{"compound": "Mg₄ScPS₄", "space_group": "Cm", "method": "a calculation of effective masses (r2SCAN on HSE06's structure, without spin-orbit coupling)", "average hole effective mass [m₀]": 0.34, "electron density-of-states effective mass [m₀]": 0.71, "electron effective mass in the lightest direction [m₀]": 0.19, "splitting between the lowest and next conduction bands at the conduction band minimum [eV]": 0.61, "hole DOS mass [m₀]": 0.59, "effective hole mass m_h* along the direction of smallest mass [m₀]": 0.18}
{"compound": "SnO", "space_group": "Pbca", "method": "a calculation of effective masses (r2SCAN on HSE06's structure, without spin-orbit coupling)", "average hole effective mass [m₀]": 0.79, "electron density-of-states effective mass [m₀]": 0.74, "electron effective mass in the lightest direction [m₀]": 0.32, "electron effective mass in the heaviest direction [m₀]": 1.13, "splitting between the lowest and next conduction bands at the conduction band minimum [eV]": 0.50, "hole DOS mass [m₀]": 1.57}
{"compound": "Ge₂Sb₂Te₅", "space_group": "P3m1", "method": "r2SCAN+D4, averaged at 300 K", "average hole effective mass [m₀]": 0.40}
{"compound": "Ga₄P₄Se₃S₁₃", "space_group": "P1", "method": "r2SCAN+rVV10, averaged at 300 K", "average hole effective mass [m₀]": 1.27}
{"compound": "BiMnTe₂I", "space_group": "P3m1", "method": "r2SCAN+rVV10, averaged at 300 K", "average hole effective mass [m₀]": 1.22}
{"compound": "ZrICl", "space_group": "C2/m", "method": "r2SCAN, averaged at 300 K", "average hole effective mass [m₀]": 1.32}
{"compound": "AgMgScBr₆", "space_group": "P312", "method": "r2SCAN, averaged at 300 K", "average hole effective mass [m₀]": 1.65}
{"compound": "LiTlO", "space_group": "Pmmn", "method": "r2SCAN, averaged at 300 K", "average hole effective mass [m₀]": 1.02}
{"compound": "SiAsH", "space_group": "P2₁/m", "method": "a calculation of effective masses (r2SCAN on HSE06+D3's structure, without spin-orbit coupling)", "average hole effective mass [m₀]": 0.44, "electron density-of-states effective mass [m₀]": 0.89, "electron effective mass in the lightest direction [m₀]": 0.14, "electron effective mass in the heaviest direction [m₀]": 10.51, "splitting between the lowest and next conduction bands at the conduction band minimum [eV]": 0.62, "hole DOS mass [m₀]": 1.21}
{"compound": "LiTiON", "space_group": "Pmmn", "method": "r2SCAN, averaged at 300 K", "average hole effective mass [m₀]": 0.39}
{"compound": "Ba₂ZnAs₂", "space_group": "Ibam", "method": "a calculation of effective masses (r2SCAN on HSE06's structure, without spin-orbit coupling)", "average hole effective mass [m₀]": 0.60, "electron density-of-states effective mass [m₀]": 0.65, "electron effective mass in the lightest direction [m₀]": 0.38, "electron effective mass in the heaviest direction [m₀]": 1.39, "splitting between the lowest and next conduction bands at the conduction band minimum [eV]": 0.13, "hole DOS mass [m₀]": 3.61}
{"compound": "SrGa₂O₄", "space_group": "R3̄m", "method": "a calculation of effective masses (r2SCAN on HSE06's structure, without spin-orbit coupling)", "average hole effective mass [m₀]": 2.62, "electron density-of-states effective mass [m₀]": 0.39, "electron effective mass in the lightest direction [m₀]": 0.39, "electron effective mass in the heaviest direction [m₀]": 0.43, "splitting between the lowest and next conduction bands at the conduction band minimum [eV]": 2.78, "hole DOS mass [m₀]": 9.20}
{"compound": "InHfS₃Cl", "space_group": "Pmma", "method": "r2SCAN+rVV10, averaged at 300 K", "average hole effective mass [m₀]": 0.52}
{"compound": "RbLi₃O₂", "space_group": "C2/m", "method": "r2SCAN, averaged at 300 K", "average hole effective mass [m₀]": 4.29}
{"compound": "Ca₂Ga₂O₅", "space_group": "Ima2", "method": "r2SCAN, averaged at 300 K", "average hole effective mass [m₀]": 1.06}
{"compound": "TlInBr₂", "space_group": "Pmma", "method": "r2SCAN, averaged at 300 K", "average hole effective mass [m₀]": 0.38}